Computed values

| crystal | symmetry | case | theory | result |
|---|---|---|---|---|
| ZrCo6Si6 | P6/mmm | under +2.25% shear between [1-100] and [0001] | GFN1-xTB (tight binding) | strain-induced change in total energy 1.534 meV/atom; shear stress 1.716 GPa |
| tetragonal BaWO4 | - | uniaxial strain ε = -3.6% along [001] | PET-OMAD-S (machine-learned potential) | strain-induced change in total energy 3.892 meV/atom; σ_uniaxial (tensile > 0) -2.064 GPa |
| AuRhGeS4 | Imma | (100)-plane biaxial strain: -2.25%, cell clamped out of plane | PET-OMat-S (machine-learned potential) | strain-induced change in total energy 13.59 meV/atom; mean in-plane stress σ∥ (positive = tensile) -5.369 GPa |
| scrutinyite-type SnO2 | - | (100)-plane biaxial strain: -4.5%, cell clamped out of plane | rigid-ion Morse (force field) | strain-induced change in total energy 77.88 meV/atom; mean in-plane stress σ∥ (positive = tensile) -25.75 GPa |